Simulation summary

According to HSE06, InPd2La in P63/mmc (at the r2SCAN equilibrium geometry) has a Sharvin conductance per unit area through the (0001) plane of 0.374 ×10¹⁵ S/m², a Sharvin conductance per unit area through the (10-10) plane of 0.605 ×10¹⁵ S/m², a Sharvin conductance per unit area through the (11-20) plane of 0.595 ×10¹⁵ S/m² and a Sharvin conductance per unit area through the (10-11) plane of 0.580 ×10¹⁵ S/m².